DFT results

We ran HSE06 on the Ag_Cu defect in Bi3CuLa5 [P6_3/mcm, #193] (substitution level 1/4) and found that its D(E) averaged from about 0.4 eV below to about 0.4 eV above E_F is 0.829 states/eV per atom. We ran BEEF-vdW on HfZrNiGeSi [Cm] and found that its D(E) averaged from about 0.4 eV below to about 0.4 eV above E_F is 0.518 states/eV per atom. We ran PBEsol on Nb2Pt [C2/m] and found that its D(E) averaged from about 0.4 eV below to about 0.4 eV above E_F is 0.761 states/eV per atom. We ran PBEsol on the Sb_Ge defect in AlPt7Ge2 [I4/mmm, #139] (substitution level 1/6) and found that its D(E) averaged from about 0.4 eV below to about 0.4 eV above E_F is 0.412 states/eV per atom.